Computed values

With DFT (PBE), we obtain for the neutral point defect Te_S in monoclinic Ge3SSeTe (Cm) (biaxial ε_∥ = -1.5% on (11-20), 24 atoms/cell) a mean outward shift of the defect site's first shell of neighbours of 0.185 Å and a largest shift of a host atom of 0.193 Å. Calculations on a neutral O vacancy in SmOCl (P4/nmm) (24-atom cell) with DFT (PBEsol) yield a mean outward shift of the defect site's first shell of neighbours of 0.166 Å and a largest shift of a host atom of 0.177 Å.